Calculated properties

[GGA-PBEsol] HgZnS2 (P2): electron effective mass = 0.13 m_e
[GGA-PBE] AsNb4P3 (C2): minimum first-shell distance around Nb = 2.531 Å, largest Nb–ligand distance in the first coordination shell = 2.598 Å
[GGA-PBE] BaSrTi2O6 (Fm-3m), +2% biaxial strain in the (111) plane: lattice constant a = 8.058 Å, ρ = 5.293 g/cm3, mean nearest-neighbour distance = 2.176 Å, minimum first-shell distance around Ba = 2.820 Å, largest Ba–ligand distance in the first coordination shell = 2.877 Å, strain perpendicular to the (111) plane = -1.045 %
[r²SCAN] ZnZr2 (I4/mmm): DOS within ~0.2 eV of EF = 0.951 states/eV per atom, mean magnitude of the group velocity on the Fermi surface = 3.453 10⁵ m/s